crystal & space group & system & functional & remark & hole effective mass (harmonic mean over directions) [m_0] \\
\hline
Li$_{3}$GaN$_{2}$ & No. 206 & - & WC & - & 0.681 \\
CsKI$_{2}$O$_{6}$ & No. 6 & - & DFT (PBEsol) & - & 0.625 \\
InAlO3 & R3c & -1% biaxial strain in the (0001) plane & rev-vdW-DF2 & - & 2.295 \\
C$_{3}$H$_{6}$N$_{8}$O$_{6}$ & No. 2 & external pressure of 1 GPa & rVV10 & doubtful: two programs disagree under rVV10 & 4.834 \\